Calculated properties

ZrIr5Al4 (P4/mmm) by r2SCAN → mean Zr Bader volume 12.5 Å³, mean Ir Bader volume 22.6 Å³, mean Al Bader volume 4.2 Å³
tetragonal Bi<sub>2</sub>GaLa<sub>7</sub>N<sub>2</sub> (I4/mmm, tetragonal) by r²SCAN+rVV10 → mean La Bader volume 24.8 Å³, mean Ga Bader volume 35.4 Å³, mean Bi Bader volume 49.8 Å³, mean N Bader volume 14.3 Å³
tetragonal Fe<sub>2</sub>Ni<sub>9</sub>W (P4/mmm, tetragonal) by r2SCAN → mean W Bader volume 13.2 Å³, mean Fe Bader volume 10.3 Å³, mean Ni Bader volume 11.1 Å³
CaSn (I4/mmm) by r2SCAN → mean Ca Bader volume 15.5 Å³, mean Sn Bader volume 40.4 Å³
cubic Ba<sub>2</sub>LaO<sub>6</sub>Pt (Fm-3m, cubic) by r2SCAN → mean Ba Bader volume 24.0 Å³, mean La Bader volume 16.9 Å³, mean Pt Bader volume 11.4 Å³, mean O Bader volume 13.7 Å³
monoclinic Ni<sub>5</sub>Pt<sub>2</sub> (C2/c, monoclinic) by r2SCAN → mean Ni Bader volume 10.4 Å³, mean Pt Bader volume 16.5 Å³
hexagonal Cd<sub>3</sub>Sc (P6<sub>3</sub>/mmc, hexagonal) by r2SCAN → mean Sc Bader volume 13.0 Å³, mean Cd Bader volume 23.8 Å³
monoclinic Nb<sub>2</sub>RhTe<sub>4</sub> (C2/m, monoclinic) by r2SCAN → mean Rh Bader volume 17.9 Å³, mean Nb Bader volume 16.0 Å³, mean Te Bader volume 28.4 Å³
Cs4RbF5 (I4/m) by r2SCAN → mean Cs Bader volume 35.8 Å³, mean Rb Bader volume 27.5 Å³, mean F Bader volume 18.2 Å³
tetragonal BaCu<sub>2</sub>Te<sub>2</sub> (I4/mmm, tetragonal) by r²SCAN+rVV10 → mean Ba Bader volume 27.7 Å³, mean Cu Bader volume 15.2 Å³, mean Te Bader volume 34.4 Å³
monoclinic Cl<sub>2</sub>La<sub>4</sub>OsRh (P2/m, monoclinic) by r²SCAN+rVV10 → mean La Bader volume 24.3 Å³, mean Os Bader volume 32.1 Å³, mean Rh Bader volume 30.6 Å³, mean Cl Bader volume 30.7 Å³
monoclinic CaI<sub>4</sub>Pb (C2/m, monoclinic) by r²SCAN+rVV10 → mean Ca Bader volume 14.7 Å³, mean Pb Bader volume 26.6 Å³, mean I Bader volume 51.3 Å³
hexagonal Pd<sub>4</sub>V<sub>3</sub> (P6/mmm, hexagonal) by r2SCAN → mean V Bader volume 10.4 Å³, mean Pd Bader volume 16.8 Å³
orthorhombic Rh<sub>2</sub>SbY<sub>2</sub> (Immm, orthorhombic) by r2SCAN → mean Y Bader volume 15.5 Å³, mean Rh Bader volume 23.7 Å³, mean Sb Bader volume 27.0 Å³
rhombohedral ordered Hf<sub>0.25</sub>Zr<sub>0.75</sub>Fe<sub>2</sub> (R3m, rhombohedral) by r2SCAN → mean Hf Bader volume 14.8 Å³, mean Zr Bader volume 14.4 Å³, mean Fe Bader volume 14.9 Å³
monoclinic GaS<sub>2</sub>Se<sub>3</sub>Y<sub>6</sub> (C2/m, monoclinic) by r2SCAN → mean Y Bader volume 16.0 Å³, mean Ga Bader volume 33.2 Å³, mean Se Bader volume 32.0 Å³, mean S Bader volume 28.1 Å³
Sc2HfAlN (P4/mmm) by r2SCAN → mean Sc Bader volume 11.5 Å³, mean Hf Bader volume 18.1 Å³, mean Al Bader volume 30.2 Å³, mean N Bader volume 13.2 Å³
tetragonal IrPdZr<sub>6</sub> (I4/mmm, tetragonal) by r2SCAN → mean Zr Bader volume 19.0 Å³, mean Ir Bader volume 26.3 Å³, mean Pd Bader volume 21.9 Å³
tetragonal ordered MgGa<sub>0.5</sub>Al<sub>0.5</sub> (P4/mmm, tetragonal) by r2SCAN → mean Mg Bader volume 6.7 Å³, mean Ga Bader volume 31.3 Å³, mean Al Bader volume 29.4 Å³
tetragonal NbNi<sub>14</sub>Sn (P4/mmm, tetragonal) by r2SCAN → mean Nb Bader volume 12.3 Å³, mean Ni Bader volume 11.2 Å³, mean Sn Bader volume 14.2 Å³
CeCo2Ge2 (I4/mmm) by r2SCAN → mean Ce Bader volume 19.7 Å³, mean Co Bader volume 13.7 Å³, mean Ge Bader volume 17.8 Å³
monoclinic CrMoO<sub>6</sub>Ta (C2/c, monoclinic) by r²SCAN+U → mean Cr Bader volume 7.6 Å³, mean Ta Bader volume 8.9 Å³, mean Mo Bader volume 10.7 Å³, mean O Bader volume 11.9 Å³
trigonal AgAuF (P3m1, trigonal) by r2SCAN → mean Ag Bader volume 15.1 Å³, mean Au Bader volume 18.5 Å³, mean F Bader volume 11.2 Å³
orthorhombic Ga<sub>6</sub>Ni<sub>5</sub>Ru (Cmmm, orthorhombic) by r2SCAN → mean Ni Bader volume 12.1 Å³, mean Ru Bader volume 16.3 Å³, mean Ga Bader volume 11.7 Å³
cubic Cu<sub>4</sub>InZn (F-43m, cubic) by r2SCAN → mean Cu Bader volume 12.8 Å³, mean Zn Bader volume 13.7 Å³, mean In Bader volume 17.2 Å³
rhombohedral Mg<sub>2</sub>Rh<sub>3</sub>Sn<sub>2</sub> (R3m, rhombohedral) by r2SCAN → mean Mg Bader volume 5.7 Å³, mean Rh Bader volume 22.4 Å³, mean Sn Bader volume 21.6 Å³
monoclinic LaRuY (P2<sub>1</sub>/c, monoclinic) by r2SCAN → mean La Bader volume 27.7 Å³, mean Y Bader volume 22.1 Å³, mean Ru Bader volume 38.2 Å³
orthorhombic FeHf<sub>6</sub>Zn<sub>5</sub> (Immm, orthorhombic) by r2SCAN → mean Hf Bader volume 16.1 Å³, mean Fe Bader volume 19.1 Å³, mean Zn Bader volume 18.6 Å³
cubic GaMnPtV (F-43m, cubic) by r2SCAN → mean V Bader volume 11.3 Å³, mean Mn Bader volume 11.5 Å³, mean Pt Bader volume 21.6 Å³, mean Ga Bader volume 13.1 Å³
triclinic C<sub>17</sub>H<sub>14</sub>O<sub>6</sub> (P-1, triclinic) by r²SCAN+rVV10 → mean C Bader volume 9.3 Å³, mean H Bader volume 5.6 Å³, mean O Bader volume 15.0 Å³
rhombohedral CSbTi<sub>2</sub> (R-3m, rhombohedral) by r2SCAN → mean Ti Bader volume 9.8 Å³, mean C Bader volume 14.3 Å³, mean Sb Bader volume 26.8 Å³
Ni2CoAl (F-43m) by r2SCAN → mean Ni Bader volume 12.8 Å³, mean Co Bader volume 13.8 Å³, mean Al Bader volume 5.5 Å³